DFT results

Formula  System  Functional  Remark  Result
free-standing wurtzite (P6_3mc) AlN(0001) slab with 7 cation layers  2×2 periodicity with 3 × (OH⁻ on the positive-polarization face + H⁺ on the negative-polarization face), Lu_Al doping of 1 per 33 Å² cell in the outermost cation layer at the positive-polarization face  LDA on r2SCAN+rVV10 geometries  not checked against measurements; includes a lasting rearrangement of the host  solution energy (taking up rock-salt LuN and giving off wurtzite AlN) -0.806 eV per Lu
freestanding (-111)-oriented monoclinic Hf0.5Zr0.5O2 (P21/c) thin film with a thickness of 6 cation layers  layer-ordered Hf/Zr, no adsorbates, 2 Lu on Hf sites with 1 O vacancy per 44 Å² cell, dopants in the middle layers  r2SCAN+rVV10  not checked against measurements  Lu substitution energy, bixbyite-structure Lu2O3 consumed and monoclinic HfO2 produced 0.752 eV per Lu; absolute value of the change in the vacuum potential jump on dopant incorporation 0.02 eV